regular Hf-O bond in the near-interface region of HfO2 on the (0001) surface of GaN, 1.4 Å into the amorphous HfO2 from interface 1, the Ga face, (0001), of GaN against HfO2, total charge 0, reaction: among the atoms of Hf-O + H2, a step that breaks H-H and forms O-H, Hf-H and Hf-H by r²SCAN + transition-state theory with a kT/h prefactor (remark: one path at one site in one model; a more direct path may be much lower; not checked against measurements) => log10 of the ZPE-corrected forward rate constant in s⁻¹ at 125 °C 1.8, log10 of the ZPE-corrected forward rate constant in s⁻¹ at 400 °C 6.6, log10(k_rev/s⁻¹) with zero-point energy correction at 125 °C 1.9, log10(k_rev/s⁻¹) with zero-point energy correction at 400 °C 6.7
oxygen vacancy near the interface of silicon (001) with HfO2, 1.1 Å into the amorphous HfO2 from interface 1, the upper (001) face of Si against HfO2, total charge 0, reaction: the O vacancy + H2 → 2 H on its cations by HSE06 + transition-state theory with a kT/h prefactor (remark: one path at one site in one model; the bonds that change differ from those named; an end point may not be fully relaxed; more than one step, with one saddle converged; the reactants have a lower arrangement; not checked against measurements) => log10 of the ZPE-corrected forward rate constant in s⁻¹ at 125 °C 5.9, log10 of the ZPE-corrected forward rate constant in s⁻¹ at 400 °C 9.0
Si dangling-bond defect of the Si_2O≡Si type near the interface of Al2O3 on Si(001), 0.6 Å into the Si from interface 2, the lower (001) face of Si against Al2O3, total charge 0, reaction: Si-H → bare Si + H on a nearby anion by HSE06 + transition-state theory with a kT/h prefactor (remark: one path at one site in one model; this method missed its lab check) => log10 of the ZPE-corrected forward rate constant in s⁻¹ at 125 °C -13.2, log10 of the ZPE-corrected forward rate constant in s⁻¹ at 400 °C -2.3, log10(k_rev/s⁻¹) with zero-point energy correction at 125 °C 10.2, log10(k_rev/s⁻¹) with zero-point energy correction at 400 °C 11.6
Si dangling-bond defect of the Si_2O≡Si type near the interface of HfSiO4 on Si(001), 0.6 Å into the Si from interface 2, the lower (001) face of Si against HfSiO4, total charge 0, reaction: Si-Cl + H2O → Si-OH + HCl by r²SCAN+rVV10 + transition-state theory with a kT/h prefactor (remark: one path at one site in one model; more than one step, with one saddle converged; not checked against measurements) => log10 of the ZPE-corrected forward rate constant in s⁻¹ at 125 °C -5.5, log10 of the ZPE-corrected forward rate constant in s⁻¹ at 400 °C 2.3, log10(k_rev/s⁻¹) with zero-point energy correction at 125 °C 10.8, log10(k_rev/s⁻¹) with zero-point energy correction at 400 °C 11.9
Si dangling bond backed by two O and one Si near the SiO2/Si(001) interface (model 2), 0.9 Å into the amorphous SiO2 from interface 1, total charge 0, reaction: Si-Cl + H2O → Si-OH + HCl by r²SCAN + transition-state theory with a kT/h prefactor (remark: one path at one site in one model; not checked against measurements) => log10 of the ZPE-corrected forward rate constant in s⁻¹ at 125 °C -4.6, log10 of the ZPE-corrected forward rate constant in s⁻¹ at 400 °C 2.8, log10(k_rev/s⁻¹) with zero-point energy correction at 125 °C -8.7, log10(k_rev/s⁻¹) with zero-point energy correction at 400 °C 0.4
silicon dangling bond back-bonded to three carbon atoms near the interface of SiO2 on the polar basal faces of 4H-SiC (model #3), 0.6 Å into the 4H-SiC from interface 1, the Si face, (0001), of 4H-SiC against SiO2, total charge 0, reaction: Si-H → bare Si + H on a nearby anion by RPBE + transition-state theory with a kT/h prefactor (remark: one path at one site in one model; the same calculation in HSE06 missed its lab check) => log10 of the ZPE-corrected forward rate constant in s⁻¹ at 125 °C -24.7, log10 of the ZPE-corrected forward rate constant in s⁻¹ at 400 °C -9.1
an O vacancy near the interface of SiO2 on Si0.5Ge0.5(001) strained to Si, 0.1 Å into the amorphous SiO2 from interface 1, total charge +1, reaction: among the atoms of Si-H-Si, a step that breaks Si-H and forms Si-Si and O-H by r²SCAN + transition-state theory with a kT/h prefactor (remark: one path at one site in one model; a more direct path may be much lower; more than one step, with one saddle converged; not checked against measurements) => log10 of the ZPE-corrected forward rate constant in s⁻¹ at 125 °C -9.6, log10 of the ZPE-corrected forward rate constant in s⁻¹ at 400 °C -0.2, log10(k_rev/s⁻¹) with zero-point energy correction at 125 °C 2.3, log10(k_rev/s⁻¹) with zero-point energy correction at 400 °C 6.9